Simulation summary

We ran PBEsol on K2Cu2SeTe (P-6m2) and found that its arithmetic mean of the Voigt and Reuss shear moduli is 21.47 GPa, its aggregate Young's modulus Y (VRH) is 53.68 GPa, its second-order elastic constant C11 is 98.03 GPa, its second-order elastic constant C12 is 40.90 GPa, its second-order elastic constant C13 is 12.46 GPa and its second-order elastic constant C33 is 39.35 GPa.
When GaAl₂P₂As (No. 119) is calculated with B1WC, the calculated direct gap E_g,dir is 2.525 eV.